First-principles data

compound & symmetry & case & theory & remark & surface energy [J/m²] \\
\hline
SrAu2Ag2 & I4/mmm & (100) surface, 6.2 Å film & HSE06 & doubtful: it includes the strain energy of another functional's geometry & 0.77 \\
rhombohedral Pt$_2$NiAl$_4$ & R$\bar{3}$m, No. 166 & (10$\bar{1}$0) surface plane, 3.6-Å-thick slab & PBEsol & - & 1.88 \\
monoclinic Y$_2$ScIn$_3$Se$_6$ & C2/m, No. 12 & (010) surface plane, 18.0-Å-thick slab & r2SCAN & - & 0.65 \\
orthorhombic Sr$_2$MgBi$_2$ & Cmc2$_1$, No. 36 & (110) surface plane, 9.4-Å-thick slab & PBEsol & - & 0.76 \\
orthorhombic Ge$_3$C$_2$ & Imm2, No. 44 & (110) surface plane, 8.1-Å-thick slab & r²SCAN+SOC & doubtful: it includes the strain energy of another functional's geometry & 1.79 \\
tetragonal Pt$_4$Pd$_4$Bi & I4/mmm, No. 139 & (100) surface plane, 16.9-Å-thick slab & r2SCAN & - & 1.72 \\
orthorhombic gallium niobate & Pnc2, No. 30 & (010) surface plane, 9.3-Å-thick slab & r2SCAN & - & 1.56 \\
tetragonal Ta$_2$NbSi$_2$ & P4/mbm, No. 127 & (100) surface plane, 13.4-Å-thick slab & WC & doubtful: it includes the strain energy of another functional's geometry & 2.66 \\
half-Heusler MnRhSb & - & (110) surface plane, 8.5-Å-thick slab & vdW-DF2 & doubtful: it includes the strain energy of another functional's geometry & 0.93 \\
ilmenite nickel titanium oxide & - & (11$\bar{2}$0) surface plane, 7.5-Å-thick slab & LDA+U & not the ground state; doubtful: it includes the strain energy of another functional's geometry & 1.96 \\
KIrSe2 & R-3m & (11-20) surface, 9.7 Å film & r2SCAN & - & 0.82 \\
cubic ZrTiMoPd & F$\bar{4}$3m, No. 216 & (110) surface plane, 6.8-Å-thick slab & mBEEF & doubtful: it includes the strain energy of another functional's geometry & 2.08 \\